DFT results

- C dangling bond (backed by three Si) with added NH2 near the interface of Al2O3 on 4H-SiC(0001), 1.1 Å inside 4H-SiC from interface 2, Al2O3/4H-SiC on the (000-1) C face: DFT-HSE06 (remark: one site in one model; shallow levels aren't counted; a lower structure may be missing; the passivant also bonds to other atoms; its depth differs with its charge) stable charge across the gap of 4H-SiC 0.00 e